Task: estimate the DD-PBE0 on r²SCAN geometries result for a single interstitial Ti atom in a-AlN (energetically preferred site of each cell, arithmetic mean over cells) (remark: not checked against measurements; a learned potential made the glass; an electronic state is unsure).
Answer: ε(2+/1+) − E$_{v}$ 1.98 eV and ε(1+/0) − E$_{v}$ 3.02 eV

Q: What does HSE06 + a hydrogenic model with r²SCAN's band mass give for $\mathrm{Au_{i}}$ in B1 lead(II) selenide (remark: a lower state may be missing; spin-orbit coupling matters here, and is left out; less sure for a partly filled d or f shell; this method missed its lab check)?
A: The ε(1+/0) − E$_{v}$ is 0.72 eV and the donor ionization energy (1+/0) is 0.00 eV.

Q: What does HSE06 give for $\mathrm{Ir_{La}}$ in A-lanthanum(III) oxide (remark: spin-orbit coupling matters here, and is left out; less sure for a partly filled d or f shell; r2SCAN misplaces the host's 4f levels; the host's gap may be too narrow)?
A: The ε(2−/4−) − E$_{v}$ is 4.09 eV and the E$_{c}$ − ε(2−/4−) is 1.15 eV.

Q: What does DD-r²SCAN give for $\mathrm{Sc_{Sn}}$ in tetragonal rutile stannic oxide (overall spin moment 2 μB when the defect charge is +1, 1 μB when it is 0)?
A: The ε(1+/0) − E$_{v}$ is 0.97 eV and the donor ionization energy (1+/0) is 3.02 eV.

Q: What does r2SCAN give for N on O's site next to a vacancy of O in α-Al2O3 in R-3c (net spin 0 μB at charge +3 and 1 μB at charge +2, in a metastable form at charge +2) (remark: it has rearranged away from the named sites; this method missed its lab check)?
A: The ε(3+/2+) − E$_{v}$ is 0.22 eV and the E$_{c}$ − ε(3+/2+) is 6.93 eV.

Q: What does r²SCAN with HSE06 band edges give for $\mathrm{H_{N}}$ in orthorhombic Si$_{2}$CN$_{4}$ (silicon carbodiimide nitride) in Aea2 (at the 8b Wyckoff position with 1 C nearest neighbours, average distance 1.21 Å) (remark: an unsure finite-size correction; the carriers may be the host's own; a charge may not be stable; the host's gap may be too narrow)?
A: The ε(2−/3−) − E$_{v}$ is 5.40 eV and the E$_{c}$ − ε(2−/3−) is 0.37 eV.

Q: What does r²SCAN+rVV10 give for an adatom of Ni on free-standing puckered monolayer GeSe (remark: the same atoms are lower as another defect; such values missed their lab check)?
A: The ε(1+/0) − E$_{v}$ is 0.07 eV, the donor ionization energy (1+/0) is 1.54 eV, the (+1/0) transition level referenced to vacuum is -4.92 eV, the acceptor ionization energy (0/1−) is 1.07 eV, the E$_{c}$ − ε(0/1−) is 0.53 eV and the (0/-1) transition level referenced to vacuum is -3.91 eV.

Q: What does HSE06 give for Gd on Ti's site in cubic SrTiO3 in Pm-3m (remark: the host's gap is unsure; not checked against measurements; 4f levels left out)?
A: The ε(1+/1−) − E$_{v}$ is 0.68 eV and the E$_{c}$ − ε(1+/1−) is 2.65 eV.

Q: What does G0W0 from r²SCAN + r²SCAN relaxation energies give for Au on Be's site in wurtzite BeO in P63mc (remark: spin-orbit coupling matters here, and is left out; less sure for a partly filled d or f shell; an unsure finite-size correction; the host's gap may be too narrow; not converged with the cell's size; not checked against measurements)?
A: The ε(2+/1+) − E$_{v}$ is 1.79 eV and the ε(1−/3−) − E$_{v}$ is 8.82 eV.

Task: estimate the r²SCAN with HSE06 band edges result for a vanadium atom occupying an Al lattice site in monoclinic ordered Ga$_{0.125}$Al$_{0.875}$N in Cm (chemically ordered alloy, 4b site, 4 N neighbors, mean bond length 1.89 Å) (remark: less sure for a partly filled d or f shell; the host's gap may be too narrow; this method missed its lab check).
Answer: ε(2+/1+) − E$_{v}$ 1.70 eV, E$_{c}$ − ε(2+/1+) 3.53 eV, ε(1+/0) − E$_{v}$ 2.56 eV, donor ionization energy (1+/0) 2.66 eV, acceptor ionization energy (0/1−) 4.78 eV and E$_{c}$ − ε(0/1−) 0.45 eV

Task: estimate the r²SCAN+rVV10 + SOC result for C_S in freestanding 1L MoS$_{2}$ (2H phase, biaxial strain ε = +4%) (remark: such values missed their lab check).
Answer: acceptor ionization energy (0/1−) 1.10 eV, E$_{c}$ − ε(0/1−) -0.23 eV and (0/-1) transition level referenced to vacuum -4.80 eV

Q: What does r2SCAN give for P on O's site in wurtzite ZnO in P63mc (net spin 0 μB at charge +7 and 1 μB at charge +6) (remark: it has rearranged away from the named sites; the same atoms are lower as another defect; an unsure charge correction; one charge would lose its carrier to a band; this method missed its lab check)?
A: The ε(7+/6+) − E$_{v}$ is -0.62 eV and the E$_{c}$ − ε(7+/6+) is 1.87 eV.

Task: estimate the DD-r²SCAN result for As on Si's site next to interstitial Cl in diamond cubic Si in Fd-3m (net spin 0 μB at charge +2 and 1 μB at charge +1) (remark: one charge is never the lowest (negative U); the pair isn't bound at some charges).
Answer: ε(2+/1+) − E$_{v}$ 0.54 eV and E$_{c}$ − ε(2+/1+) 0.60 eV

Q: What does DD-r²SCAN give for F on O's site next to W on In's site in InGaZnO4 in P2/m (with its cations ordered, on the In site with 6 O neighbours at a mean 2.19 Å and the O site with 1 Ga + 3 In neighbours at a mean 2.15 Å, net spin 1 μB at charge +3 and 2 μB at charge +2) (remark: the pair isn't bound at some charges)?
A: The ε(3+/2+) − E$_{v}$ is 2.85 eV and the E$_{c}$ − ε(3+/2+) is 1.24 eV.

Task: estimate the HSEsol result for the $\mathrm{F_{O}}$-$\mathrm{In_{Hf}}$ associate in m-hafnium dioxide (global-minimum configuration found for each charge state) (remark: its two charges lie on unlike sites or axes; not checked against measurements).
Answer: ε(0/2−) − E$_{v}$ 5.30 eV, pressure coefficient of the (0/-2) transition level relative to the valence band maximum 24 meV/GPa and pressure coefficient of the depth of the (0/-2) charge transition level below the conduction band edge -13 meV/GPa

Q: What does r²SCAN+rVV10 with HSE06 band edges give for I on Se's site in As2Se3 in C2/m (on the 4i site with 3 As neighbours at a mean 2.58 Å) (remark: this method missed its lab check)?
A: The ε(1+/1−) − E$_{v}$ is 0.76 eV and the E$_{c}$ − ε(1+/1−) is 0.30 eV.

Q: What does DD-r²SCAN give for the $\mathrm{Ge_{Ga}}$-$\mathrm{Zn_{Ga}}$ associate in beta-gallia (global-minimum configuration found for each charge state) (remark: the pair may not be bound; not checked against measurements)?
A: The ε(2+/1+) − E$_{v}$ is 1.05 eV, the pressure coefficient of the (+2/+1) transition level relative to the valence band maximum is -9 meV/GPa and the pressure coefficient of the depth of the (+2/+1) charge transition level below the conduction band edge is 54 meV/GPa.

Task: estimate the DD-RSH-CAM result for $\mathrm{C_{As}}$ in cubic ordered AlSb$_{0.75}$As$_{0.25}$ in P$\bar{4}$3m (ordered phase of the alloy) (remark: spin-orbit coupling matters here, and is left out; may be too deep; this method missed its lab check).
Answer: acceptor ionization energy (0/1−) 0.22 eV and E$_{c}$ − ε(0/1−) 1.25 eV

Task: estimate the r²SCAN with HSE06 band edges result for $\mathrm{Cl_{i}}$ in yttrium aluminum garnet (Y$_{3}$Al$_{5}$O$_{12}$) (remark: a lower state may be missing; the host's gap may be too narrow; the carriers probably lie mostly on the host's atoms; the guest may have taken a host atom's site).
Answer: ε(1+/0) − E$_{v}$ 2.46 eV, donor ionization energy (1+/0) 3.79 eV, acceptor ionization energy (0/1−) 3.35 eV and E$_{c}$ − ε(0/1−) 2.90 eV

Q: What does r2SCAN give for Mg on Al's site next to Sr on La's site in rhombohedral LaAlO3 in R-3c (in its lowest form at each charge) (remark: the pair may not be bound; one charge would lose its carrier to a band; not checked against measurements)?
A: The ε(0/2−) − E$_{v}$ is -0.30 eV.

Task: estimate the r²SCAN+rVV10 on r²SCAN geometries result for an extra Ni atom in amorphous MgSiO3 (mean over cells' lowest sites) (remark: not checked against measurements; a learned potential made the glass; charge or spin leaves the guest in some cells; inside a band).
Answer: ε(3+/2+) − E$_{v}$ -0.83 eV

Q: What does G0W0 from r²SCAN + r²SCAN relaxation energies give for a vanadium atom occupying a Ti lattice site in rhombohedral Pb$_{2}$ZrTiO$_{6}$ (lead zirconate titanate 50/50) in R3m (remark: less sure for a partly filled d or f shell; the host's gap is unsure; not converged with the cell's size; not checked against measurements)?
A: The ε(1+/0) − E$_{v}$ is 2.07 eV.

Task: estimate the G0W0 from r²SCAN + r²SCAN relaxation energies result for interstitial C in rhombohedral YOF in R-3m (remark: a lower state may be missing; the host's gap may be too narrow; not converged with the cell's size; not checked against measurements).
Answer: ε(1−/2−) − E$_{v}$ 4.83 eV

Q: What does DD-RSH-CAM + a hydrogenic model with r²SCAN's band mass give for C on Sb's site in GaAlSb2 in P-4m2 (an ordered alloy) (remark: spin-orbit coupling matters here, and is left out; this method missed its lab check)?
A: The acceptor ionization energy (0/1−) is 0.02 eV and the E$_{c}$ − ε(0/1−) is 1.14 eV.

Task: estimate the r²SCAN+rVV10 + SOC result for free-standing 2H-WS$_{2}$ monolayer with an adsorbed Mn atom (remark: such values missed their lab check).
Answer: ε(2+/1+) − E$_{v}$ -0.88 eV, E$_{c}$ − ε(2+/1+) 2.59 eV, (+2/+1) transition level referenced to vacuum -6.60 eV, ε(1+/0) − E$_{v}$ 1.19 eV, donor ionization energy (1+/0) 0.52 eV and (+1/0) transition level referenced to vacuum -4.53 eV

Q: What does HSE06 give for $\mathrm{Fe_{Hf}}$ in ordered Hf$_{0.5}$Zr$_{0.5}$O$_{2}$ in Pc (spin-polarized, total moment 4 μB at charge state +2 and 5 μB at charge state +1, not the lowest-energy structure but a metastable one at charge state +2) (remark: the same atoms are lower as another defect; may be a broken-symmetry spin state; the spin is unsure; the host itself traps this carrier about as well)?
A: The ε(2+/1+) − E$_{v}$ is 0.37 eV and the E$_{c}$ − ε(2+/1+) is 5.25 eV.

Q: What does G0W0 from r²SCAN + r²SCAN+rVV10 relaxation energies give for $\mathrm{H_{i}}$ in cubic ordered Mg$_{0.75}$Cd$_{0.25}$Te in P$\bar{4}$3m (ordered phase of the alloy) (remark: a lower state may be missing; spin-orbit coupling matters here, and is left out; the host's gap may be too narrow; not converged with the cell's size; not checked against measurements)?
A: The ε(1+/1−) − E$_{v}$ is 1.62 eV.

Task: estimate the DD-r²SCAN result for the $\mathrm{N_{C}}$-$\mathrm{Vac_{Si}}$ associate in 4H-carborundum (hexagonal C site plus cubic (k) Si site, M(q = 0) = 1 μ_B, M(q = -1) = 2 μ_B) (remark: may be a broken-symmetry spin state).
Answer: acceptor ionization energy (0/1−) 1.66 eV and E$_{c}$ − ε(0/1−) 1.84 eV

Q: What does G0W0 from r²SCAN + r²SCAN+rVV10 relaxation energies give for $\mathrm{Si_{Cd}}$ in zinc-blende cadmium(II) telluride in F$\bar{4}$3m (remark: spin-orbit coupling matters here, and is left out; a charge may not be stable; not converged with the cell's size; not checked against measurements)?
A: The ε(2+/1+) − E$_{v}$ is 1.09 eV and the ε(1+/0) − E$_{v}$ is 1.25 eV.

Task: estimate the G0W0 from r²SCAN + r²SCAN relaxation energies result for $\mathrm{Ag_{i}}$ in cubic boron nitride (remark: a lower state may be missing; not converged with the cell's size; less sure for a partly filled d or f shell; an unsure finite-size correction; the host's gap may be too narrow; the guest may have taken a host atom's site; not checked against measurements).
Answer: ε(2+/1+) − E$_{v}$ 1.05 eV

Q: What does G0W0 from r²SCAN + r²SCAN relaxation energies give for $\mathrm{Pt_{Li}}$ in ferroelectric lithium metatantalate in R3c (remark: spin-orbit coupling matters here, and is left out; less sure for a partly filled d or f shell; the host's gap is unsure; not converged with the cell's size; not checked against measurements)?
A: The ε(3+/1+) − E$_{v}$ is 3.30 eV and the ε(1+/1−) − E$_{v}$ is 3.55 eV.

Q: What does HSE06 give for $\mathrm{Ni_{i}}$ in cubic ordered AlSb$_{0.125}$As$_{0.875}$ in F$\bar{4}$3m (ordered phase of the alloy) (remark: a lower state may be missing; less sure for a partly filled d or f shell; this method missed its lab check)?
A: The ε(1+/0) − E$_{v}$ is 0.72 eV and the donor ionization energy (1+/0) is 0.94 eV.